Within r²SCAN+rVV10, monolayer MoSi2N4 on Co(10-10) is found to have an unrelaxed work of adhesion of 0.588 J/m², a sheet-to-surface distance of 2.46 Å, a WF of the contact of 4.88 eV and an E_vac(with sheet) − E_vac(without sheet) of -1.34 eV.

monolayer WSSe (Se side down) on Ti(10-11) was studied in r²SCAN+rVV10, where its unrelaxed work of adhesion equals 1.69 J/m², its sheet-to-surface distance equals 2.15 Å, its WF of the contact equals 4.04 eV and its E_vac(with sheet) − E_vac(without sheet) equals 0.777 eV.